{"formula": "reaction 2 Co(acac)2(g) + 9 Al(N(CH3)2)3(g) → Co2Al9(s) + 4 CH3CHCH2(g) + 19 CH3NCH2(g) + 4 C2H4(g) + 8 HCN(g) + 8 CO(g) + 47/2 H2(g)", "case": "acac: acetylacetonate", "xc": "rev-vdW-DF2", "remark": "this method missed its lab check, putting depositions too far uphill", "reaction energy from total electronic energies [eV]": 56.27, "free energy change of the reaction at 200 °C, 1 bar of each gas [eV]": 8.89, "free energy change of the reaction at 300 °C, 1 bar of each gas [eV]": 0.68, "free energy change of the reaction at 400 °C, 1 bar of each gas [eV]": -7.57}
{"formula": "gas-phase reaction GaCl2(NEt2) → GaCl2 + NEt2", "xc": "a collision-limit estimate on PBE0-D3(BJ)", "remark": "not checked against measurements", "log10(k∞,max/s⁻¹) at 200 °C": -12.3, "log10(k∞,max/s⁻¹) at 300 °C": -6.7, "log10(k∞,max/s⁻¹) at 400 °C": -2.8}
{"formula": "antipolar Pbca Hf0.5Zr0.5O2 (211) slab in vacuum (5 cation layers)", "case": "indexed with a = 10.0 Å, b = 5.2 Å, c = 5.1 Å, alternating Hf/Zr layers, no adsorbates", "xc": "r²SCAN+rVV10", "remark": "not checked against measurements; the k-mesh can miss a band edge", "ionization energy of the surface with the higher vacuum level [eV]": 7.07, "ionization energy (IE) on the side with the lower vacuum energy [eV]": 7.02, "electron affinity referenced to the higher of the slab's two vacuum levels [eV]": 2.99, "electron affinity (EA) on the lower-vacuum-level side [eV]": 2.94, "theoretical band gap E_g (counting any surface states) [eV]": 4.08}
{"formula": "gaseous Mo(cod)(CO)2", "case": "name: dicarbonyl(1,5-cyclooctadiene)molybdenum", "xc": "ωB97M-V//ωB97X-D3(BJ)", "C(2p) character of the attached electron's orbital at the anion's equilibrium geometry [%]": 44, "Mo(4d) character of the attached electron's orbital at the anion's equilibrium geometry [%]": 33, "O(2p) character of the attached electron's orbital at the anion's equilibrium geometry [%]": 8, "C(2s) character of the attached electron's orbital at the anion's equilibrium geometry [%]": 5, "fraction of the relaxed anion's excess-electron orbital outside the occupied free-atom shells [%]": 6, "root-mean-square radius of the excess electron's orbital at the optimized anion geometry [Å]": 2.2}
{"formula": "non-polar orthorhombic (Pbcn) HfO2 with Zr on 75% of the cation sites, with the dopants filling adjacent cation planes in turn, normal to the polar phase's a axis", "case": "stress-free, Zr24Hf8O64 cell", "xc": "r2SCAN", "remark": "not checked against measurements", "relative energy with respect to the ferroelectric Pca2_1 phase [meV per formula unit]": 59.9}
{"formula": "subsurface interstitial N under the Ir(100) surface", "case": "1.7 N atoms/nm², most stable site 2.15 to 4.3 Å deep", "xc": "BEEF-vdW on rescaled rev-vdW-DF2 geometries", "remark": "the same calculation in rev-vdW-DF2 missed its lab check on pure metals; the real surface reconstructs, unlike this one", "incorporation energy of N with μ_N = E(NH3) − 3/2 E(H2) (gas-phase molecules, negative when exothermic) [eV]": 3.73, "ΔE relative to on-surface N [eV]": 2.85}
{"formula": "Ge-doped wurtzite Al0.75Sc0.25N with Ge on 12.5% of cation sites and charge-compensating vacancies on 4.17% of cation sites", "case": "fully relaxed, single Al28Sc12Ge6N48 SQS", "xc": "HSE06 on r²SCAN+rVV10 geometries", "remark": "this method missed its lab check", "theoretical band gap E_g (counting any defect levels) [eV]": 3.72}
{"formula": "HfO2 in the polar orthorhombic phase (space group Pca2_1, No. 29) with uncompensated V_O on 1.56% of O sites", "case": "zero stress, Hf32O63 supercell, single domain, axis 1 ∥ long axis, axis 3 ∥ P (fluorite reference)", "xc": "r2SCAN", "remark": "not checked against measurements", "elastic constant C44 [GPa]": 97, "elastic constant C55 [GPa]": 94, "elastic constant C66 [GPa]": 137}
{"formula": "solid C8H18Ge2 (SMILES [CH3][Ge]([CH3])([CH3])[C]#[C][Ge]([CH3])([CH3])[CH3])", "case": "molecular solid, P21/c, 2 f.u. per primitive cell, assumed isostructural with the silicon analogue", "xc": "r²SCAN-D4//rev-vdW-DF2", "remark": "the same calculation in rev-vdW-DF2 missed its lab check on differences between like compounds; melting and decomposition are ignored; a very soft mode may overstate the entropy and pressure", "base-10 logarithm of the vapor pressure in Pa at -50 °C": 0.0, "base-10 logarithm of the vapor pressure in Pa at 0 °C": 3.0, "base-10 logarithm of the vapor pressure in Pa at 25 °C": 4.2, "base-10 logarithm of the vapor pressure in Pa at 50 °C": 5.1, "sublimation temperature T_sub at a vapour pressure of 1 mmHg [K]": 256}
{"formula": "fragmentation of adsorbed Mo(CO)3 into Mo(CO)2 and CO adspecies on Si-terminated t-MoSi2(112)", "xc": "r²SCAN+rVV10//rev-vdW-DF2", "remark": "the same calculation in rev-vdW-DF2 missed its lab check", "activation energy from the adsorbed reactant [eV]": 0.80}
{"formula": "V_O defect in amorphous In-Zn oxide, In/Zn = 1/1", "case": "162-atom supercell, sample 2", "xc": "r2SCAN", "remark": "a learned potential made the glass; not checked against measurements", "average relative energy across all O sites, each only locally relaxed, with the most stable configuration found as zero, charge +2 [eV]": 1.27, "std. dev. of the energy over all O sites, charge +2, locally relaxed structures [eV]": 0.52}
{"formula": "Si–O bond cleavage in the silicon oxynitride cluster model Si(NH2)2(OH)-OSiH3 by HF in aqueous solution", "case": "explicit solvation by 3 further H2O, 1 mol dm⁻³ etchant, by an associative mechanism", "xc": "ωB97M-V/SMD//B3LYP-D4", "remark": "this method missed its lab check; probably overstates the barrier, as another protonated group would leave first", "Gibbs free energy barrier at 25 °C (largest rise from the reactants or any preceding minimum) [kJ/mol]": 74.5, "log10 of the Eyring rate constant per bond (s⁻¹) at 25 °C and 1 M etchant": -0.3}
{"formula": "gaseous Os(OH)2⁺", "case": "doublet, cation of: dihydroxoosmium", "xc": "ωB97M-V//ωB97X-D3(BJ)", "remark": "a ground state's spin is unsure", "E_el(quartet) − E_el(doublet) [eV]": 0.17}
{"formula": "hcp Hf", "case": "r²SCAN geometry", "xc": "r²SCAN + SOC + Boltzmann transport with a constant relaxation time", "remark": "the same calculation in r2SCAN missed its lab check on Hall coefficients for a constant mean free path", "normal Hall coefficient at 295 K (low field along a, negative for n-type conduction) [×10⁻¹⁰ m³/C]": -2.30, "normal Hall coefficient at 295 K in a weak magnetic field parallel to c (negative for n-type conduction) [×10⁻¹⁰ m³/C]": 0.729, "orientation-averaged normal Hall coefficient at 295 K (low field, negative for n-type conduction) [×10⁻¹⁰ m³/C]": -1.29}
{"formula": "Al/Sc-terminated Al3Sc(111) with adsorbed SiN", "xc": "rev-vdW-DF2", "minimum bond length from adsorbed-species nitrogen to surface aluminum [Å]": 1.94, "minimum bond length from adsorbed-species nitrogen to surface scandium [Å]": 2.08, "minimum bond length from adsorbed-species silicon to surface aluminum [Å]": 2.60, "nitrogen–silicon bond length in the adsorbate [Å]": 1.82}
{"formula": "diamond cubic Si", "case": "(Al_{Si} + V_{Si}) complex, spin-polarized, total moment 0 μB at charge state +1 and 1 μB at charge state 0", "xc": "HSE06", "remark": "such values missed their lab check", "E(q = +1, R_eq of q = 0) − E(q = +1, R_eq of q = +1) [eV]": 0.09, "Huang–Rhys factor on the q = +1 potential energy surface, starting from the q = 0 structure": 8.8, "effective vibrational quantum ħΩ at charge +1 along the generalized coordinate Q between charge states +1 and 0 [meV]": 11, "E(q = 0, R_eq of q = +1) − E(q = 0, R_eq of q = 0) [eV]": 0.12, "Huang–Rhys factor on the q = 0 potential energy surface, starting from the q = +1 structure": 11, "effective vibrational quantum ħΩ at charge 0 along the generalized coordinate Q between charge states +1 and 0 [meV]": 11}
{"formula": "gas-phase dissociative electron attachment e⁻ + nPrNH2 → nPr + NH2⁻", "case": "parent molecule: propylamine", "xc": "B2GP-PLYP-D3(BJ)//ωB97X-D3(BJ)", "remark": "not checked against measurements", "thermodynamic threshold energy at 0 K [eV]": 2.85}
{"formula": "Re(0001) + 1.0 Cl nm⁻² (terrace)", "case": "etch step *Re + *Cl → ReCl(g) (the Re is an adatom, and takes Cl from the terrace), 1.05 nm^2 surface supercell", "xc": "r²SCAN+rVV10", "remark": "not checked against measurements", "energy change of the surface reaction up to the adsorbed products, without desorption [eV]": -0.21}
{"formula": "3C-SiC", "sg": "F-43m", "case": "point defect As_{i}", "xc": "r2SCAN", "remark": "the guest may have taken a host atom's site", "nearest-neighbour As–C distance, charge state +5 [Å]": 1.91, "nearest-neighbour As–Si distance, charge state +2 [Å]": 2.18, "nearest-neighbour As–Si distance, charge state +1 [Å]": 2.21}
{"formula": "bare copper(111)", "case": "reaction Ru(EtCp)2 → C14H17Ru* + H* (by C-H scission; Ru(EtCp)2 = bis(ethylcyclopentadienyl)ruthenium) at a full inhibitor layer of CF3COOH (bound by CF3COOH → C2O2F3* + ½ H2; 6.1 per nm²), less one molecule per cell,, simulation cell cross-section 1.48 nm²", "xc": "optB88-vdW//r²SCAN+rVV10", "remark": "not checked against measurements; the adsorbed precursor is ionized, so this holds only at about one per cell", "surface reaction barrier starting from the adsorbed state [eV]": 1.72}
{"formula": "amorphous SiO2 surface with an OH density of 4.1 nm⁻²", "case": "reaction O-H* + SiH3Me → O-SiH2Me* + H2 (SiH3Me = methylsilane), 1.45 nm² supercell, gas pressure 10 Pa", "xc": "transition-state theory on ωB97M-V//r²SCAN+rVV10", "remark": "r2SCAN+rVV10 missed its lab check on sticking probabilities; one patch of a glass that a learned potential made; the slab has a lower form", "log10 of the site-normalized net reaction rate in s⁻¹ at 150 °C, with competing channels neglected": -13.8, "log10 of the site-normalized net reaction rate in s⁻¹ at 250 °C, with competing channels neglected": -11.2, "log10 of the site-normalized net reaction rate in s⁻¹ at 350 °C, with competing channels neglected": -9.3, "log10 of the site-normalized net reaction rate in s⁻¹ at 450 °C, with competing channels neglected": -8.0}
{"formula": "V_O with added N near the a-Al2O3/a-InGa3Zn2O8 interface", "case": "0.7 Å into the a-Al2O3 from interface 1", "xc": "HSE06", "remark": "one site in one model; includes a wider rearrangement of the stack; not checked against measurements", "E_b(N) at constant q = +1 (vs. free N atom, E_b > 0 means bound) [eV]": 4.75}
{"formula": "Ge", "sg": "Fd-3m", "case": "Cu_i at the (111) ESF, q = +1", "xc": "r²SCAN (VASP)", "Cu Bader charge (most energetically favorable site at or next to the fault plane) [e]": 0.1, "minimum Cu–Ge separation for the most stable site at or adjacent to the fault [Å]": 2.450, "Bader charge of Cu far from the fault [e]": 0.1, "smallest copper–germanium separation well away from the fault [Å]": 2.448}
{"formula": "abstraction reaction ZrF4 + SiH3 → ZrF3 + SiH3F in the gas phase", "xc": "ωB97X-D3(BJ)", "ΔS_rxn at 298 K and 1 bar [J/(mol K)]": 12.6, "ZPE contribution to the enthalpy of reaction [kJ/mol]": 8.8}
{"formula": "gas-phase dissociative ionization e⁻ + Nb(NtBu)Cl3 → Nb(NtBu)Cl2⁺ + Cl + 2 e⁻", "xc": "PBE0-D3(BJ)//ωB97X-D3(BJ)", "remark": "not checked against measurements", "thermodynamic threshold energy at 0 K [eV]": 12.10}
{"formula": "m-phase Hf0.5Zr0.5O2 (P21/c) with a germanium content of 25% of all cations", "case": "fully relaxed, single Hf12Zr12Ge8O64 SQS", "xc": "r2SCAN", "remark": "the monoclinic phase is strongly distorted", "orientationally averaged static dielectric constant, clamped cell": 21.0, "minimum principal static dielectric constant (clamped, constant strain)": 15.9, "middle principal static relative permittivity at fixed strain": 21.0, "largest eigenvalue of the static dielectric tensor at fixed strain": 26.2}
{"formula": "surface reaction Al(N(CH3)2)_ads → Al_ads + N(CH3)2_ads on Al/Co-terminated CoAl(110)", "xc": "optB88-vdW//rev-vdW-DF2", "remark": "this method puts whole depositions too far uphill", "surface reaction energy ΔE, each adsorbate in its own cell [eV]": 0.70}
{"formula": "gaseous Sn(iPr)(NMe2)", "case": "name: (dimethylamido)(isopropyl)tin", "xc": "ωB97X-D3(BJ)", "zero-point energy E_ZP [eV]": 4.775}
{"formula": "S adatom on free-standing penta-PdS2 monolayer", "xc": "r²SCAN+rVV10", "thermodynamically stable charge state with the Fermi level at mid-gap [e]": 0.00}
{"formula": "decomposition SiH2CH2CHCH2* → SiHCH2CHCH2* + H* over Si-terminated IrSi(011), indexed with b < a < c", "xc": "optB88-vdW//rev-vdW-DF2", "remark": "the same calculation in rev-vdW-DF2 missed its lab check", "activation energy from the adsorbed reactant [eV]": 0.32}
{"formula": "Al_Zr in W(001)/o-Hf0.5Zr0.5O2/W(001)", "case": "in orthorhombic Hf0.5Zr0.5O2, 8.0 Å from the outermost electrode plane at interface 2, site coordinated by 7 O, areal density 7.5×10¹³ cm⁻²", "xc": "r2SCAN", "remark": "one site in one model; not checked against measurements", "formation energy at the Fermi level of the electrode, with fcc Al and hcp Zr as reservoirs [eV]": 1.81}
{"formula": "silicon-doped GaAs (F-43m) with a dopant concentration of 8.1×10²⁰ atoms/cm³ (3.7% of the gallium replaced)", "case": "periodically repeated neutral dopants, lattice constants fixed at the undoped r2SCAN values, no SOC", "xc": "LAK on r²SCAN geometries", "remark": "not checked against measurements", "doped-to-undoped band velocity ratio at the Fermi surface, corrected for supercell band folding": 0.99, "spectral weight of the unfolded band at the Fermi surface [%]": 79, "Si-derived fraction of the band at the Fermi level E_F [%]": 8.8, "fraction of the band on the replaced host atom prior to doping, at the Fermi surface [%]": 2.3}